Crystal  Symmetry  Functional  Volume [Å³/atom]
CoN₂Ti₂  #129  DFT-r2SCAN  9.9